First-principles data

crystal	case	method	remark	shortest Si–Ni bond length between adsorbate and surface [angstrom]	shortest Si_ads–Si_surf distance [angstrom]	shortest H–Ni bond length between adsorbate and surface [angstrom]	d_max(Si-H) within the adsorbate [angstrom]
SiH₂* on PF₃-precovered Ni-terminated δ-Ni₂Si(100) (cell axes ordered b < a < c, 2.9 PF₃ per nm²)	1.05 nm² cell	rev-vdW-DF2	the layer rearranges into a higher form than its reference, and a lower one may exist	2.25	2.82	1.63	1.67